Calculated properties

| Formula | Space group | System | Functional | Remark | Isotropic HFCC of titanium-47 [MHz] | A$_{dip}$(⁴⁷Ti) (A∥ = A$_{iso}$ + 2A_dip) [MHz] | ⁴⁷Ti quadrupolar coupling constant [MHz] | Asymmetry of the EFG tensor | N↑ − N↓ in the atom's Voronoi cell [electrons] | Spin-up minus spin-down s occupation in the atom's PAW sphere [electrons] |
|---|---|---|---|---|---|---|---|---|---|---|
| anatase TiO2 | I41/amd | Al on Ti's site, charge 0, spin 1/2, about Cs symmetry, nucleus: Ti with 6 O at 1.88 to 2.28 Å, 2.28 Å from the atom with the most spin | HSE | a lower, rearranged state exists | 1.78 | 0.04 | 29.4 | 0.02 | -0.009 | -0.001 |